Within r2SCAN, Ti35Sn (space group P-6m2) is found to have a formation energy of 0.0 eV per atom.

Within r2SCAN, a (001)-oriented NaAg7Cr8Hf8S32 surface (space group #42) is found to have a surface energy of 0.6 J/m².

Within r2SCAN, a (01-12)-oriented ordered Hf0.375Zr0.625N surface (space group #166) (slab: large) is found to have an adsorption energy of OH by r2SCAN of -1.84 eV.

intermetallic TiZn (space group #227) was studied in r2SCAN, where its density equals 6.01 g/cm³, its energy above competing phases equals 89 meV/atom, its cohesive energy equals 3.25 eV/atom and its states at Fermi level equals 0.46 per eV per atom.

spinel ZnFeCrO4 (space group #74) was studied in r²SCAN+rVV10 (remark: the magnetic order is undecided), where its largest atomic moment equals 3.91 μB, its magnetisation equals 0.32 T and its lead of parallel spins over the best other order equals -65 meV per magnetic atom.

Within PBEsol, chalcopyrite CuGaTe2 is found to have a calculated band gap of 0.3 eV. Experiment gives CuGaTe2 (I-42d) a band gap of 1.2 eV (chalcopyrite, 300 K).

The (0001) face of Rb2Sn2O3 (rubidium tin oxide) (space group #166) was studied in r²SCAN+rVV10, where its ionization energy equals 2.8 eV.

a (210)-oriented orthorhombic Co2Si surface (slab: large) was studied in r2SCAN, where its adsorption energy of O by r2SCAN equals -0.758 eV.

Within r²SCAN+rVV10, Mg4TcIn8Sn3As16 (space group #119) is found to have a bulk modulus of 59 GPa.

C11b MoGe2 was studied in r2SCAN, where its shear modulus equals 152 GPa and its Young's modulus equals 354 GPa.

Within r2SCAN, Ti3MoB4 (titanium molybdenum boride) (space group #6) is found to have an elongation of the equilibrium shape of 1.03, a flatness of the equilibrium shape of 1.015, a mean surface energy of the equilibrium shape of 3.28 J/m², a formation energy of a 5 nm particle of -0.615 eV per atom and a sphericity of the equilibrium shape of 0.95.

Within r2SCAN, Na2ZnSiSe4 (space group #82) is found to have a magnetic moment of 0.0 μB per atom.

Within r2SCAN, the (10-12) face of TiMoN2 (titanium molybdenum nitride) (space group #194) is found to have a work function of 3.7 eV.

ZrCuSiAs-type LaMnAsO was studied in HSE06, where its calculated least direct gap equals 1.77 eV. Experimentally, it has a band gap of 1.0 eV (approximate).

Within r2SCAN, Tm3Ni6Si2 (thulium nickel silicide) (space group #229) is found to have a density of 9.47 g/cm³, an energy above competing phases of -16 meV/atom and a states at Fermi level of 0.26 per eV per atom.

Within r2SCAN, intermetallic ErRhIn (space group #189) (remark: 4f levels left out) is found to have a calculated band gap of 0.0 eV.